DFT-r2SCAN gives LiCuPtO2 [Cmcm] a density of 9.71 g/cm³, an energy above competing phases of 65 meV/atom, a cohesive energy of 4.39 eV/atom and a states at Fermi level of 0.33 per eV per atom. r²SCAN+rVV10 gives α-quartz BeF2 a density of 2.49 g/cm³, an energy above competing phases of -1910 meV/atom and a cohesive energy of 5.41 eV/atom. As measured, BeF2 (amorphous) has a density of 1.986 g/cm³ (298 K). As measured, BeF2 (cristobalite) has a cohesive energy of 4.94 eV per atom. DFT-r2SCAN gives BTaTi [Fmmm, orthorhombic] a density of 10.13 g/cm³, a cohesive energy of 6.83 eV/atom and a states at Fermi level of 0.427 per eV per atom. DFT-r2SCAN gives MoSnTa2 [P4_2/mmc, tetragonal] a density of 13.46 g/cm³, an energy above competing phases of 37 meV/atom, a cohesive energy of 6.29 eV/atom and a states at Fermi level of 0.32 per eV per atom. DFT (LDA) predicts that CsTe6Zr2 [Immm, orthorhombic] has a density of 6.37 g/cm³ and a states at Fermi level of 0.20 per eV per atom. DFT-r2SCAN predicts that Br6CaInLa [P-6, hexagonal] has a density of 4.78 g/cm³, an energy above competing phases of 29 meV/atom and a cohesive energy of 3.76 eV/atom. DFT-r2SCAN gives CsO6TeV [Ima2, orthorhombic] a density of 5.27 g/cm³, an energy above competing phases of -31 meV/atom and a cohesive energy of 4.63 eV/atom. DFT-r2SCAN predicts that BaB2O4 [Pbcn] has a density of 3.75 g/cm³, an energy above competing phases of 9 meV/atom and a cohesive energy of 6.57 eV/atom. When BaB2O4 (β, R3c) is measured, the density is 3.85 g/cm³ (single crystal). DFT-r2SCAN predicts that delafossite AgO2Sc has a density of 5.57 g/cm³, an energy above competing phases of -32 meV/atom and a cohesive energy of 5.64 eV/atom. DFT-r2SCAN predicts that Ge2MgO4 [P2/m, monoclinic] has a density of 4.29 g/cm³, an energy above competing phases of 86 meV/atom and a cohesive energy of 4.96 eV/atom. DFT-r2SCAN gives CuHf2Sb3 [P-4m2, tetragonal] a density of 10.02 g/cm³, an energy above competing phases of 53 meV/atom, a cohesive energy of 4.44 eV/atom and a states at Fermi level of 0.49 per eV per atom. DFT-PBEsol gives GaGeIr [F-43m, cubic] a density of 10.89 g/cm³ and a states at Fermi level of 0.55 per eV per atom. DFT-PBEsol gives GaLi2Ni [F-43m, cubic] a density of 4.84 g/cm³ and a states at Fermi level of 0.44 per eV per atom. DFT-r2SCAN predicts that H6K4Pt [R-3m, rhombohedral] has a density of 2.05 g/cm³, an energy above competing phases of 68 meV/atom, a cohesive energy of 2.45 eV/atom and a states at Fermi level of 0.20 per eV per atom. DFT-r2SCAN predicts that Zr4NbZn3 [Im-3m] has a density of 7.19 g/cm³, an energy above competing phases of 41 meV/atom, a cohesive energy of 4.40 eV/atom and a states at Fermi level of 1.09 per eV per atom. r²SCAN+rVV10 predicts that PbIn2Se4 [R-3m] has a density of 6.77 g/cm³, an energy above competing phases of 29 meV/atom and a cohesive energy of 3.39 eV/atom.